## Li<sub>4</sub>C<sub>4</sub>Bi (P3m1, No. 156)
r2SCAN results
net magnetization: 0.0 μB per atom